First-principles data

- CoCuSe6 [P-1]: DFT (r2SCAN) unscreened plasma frequency 1.07 eV, √⟨v_F²⟩ 3.01 ×10⁵ m/s, ρ0 × λ 138 ×10⁻¹⁶ Ω m², smallest principal plasma frequency 0.42 eV, largest principal value of ωp 1.59 eV, electrical resistivity times electron mean free path (ρ·λ) for transport along the best axis 66.2 ×10⁻¹⁶ Ω m²
- GaIn3Ag [Cmce]: DFT (r2SCAN) unscreened plasma frequency 5.51 eV, √⟨v_F²⟩ 8.58 ×10⁵ m/s, ρ0 × λ 15.1 ×10⁻¹⁶ Ω m², smallest principal plasma frequency 5.13 eV, largest principal value of ωp 5.83 eV, electrical resistivity times electron mean free path (ρ·λ) for transport along the best axis 13.5 ×10⁻¹⁶ Ω m²